α-cristobalite SiO2(101) with 4.9 single silanols per nm², surface O atom (bonded to H and Si, and to Mo of the adsorbate; 0.3 Å below the adsorbate-free surface's top heavy atom) beside the adsorbed product of the step O-MoOCl3* + H → O-MoOCl2* + HCl (earlier: MoOCl4 binds at O-H and loses Cl as HCl), coverage 0.61 per nm²; PBEsol ΔSCF on r²SCAN+rVV10 geometries (remark: its lab check passed, but had no case like this; the product may have lower forms); O 1s binding energy (referenced to the vacuum level of the adsorbate-free surface, calibrated to one measured line) 539.24 eV; EB(O 1s) − EB(substrate O 1s) 1.30 eV